Computed values

We ran vdW-DF-cx on Rb$_4$ZnCdPbSn [Cm] and found that its enthalpy of mixing ΔH$_{mix}$ from the Amm2 end members Rb$_4$Zn$_2$PbSn and Rb$_4$Cd$_2$PbSn is 2.588 meV/atom.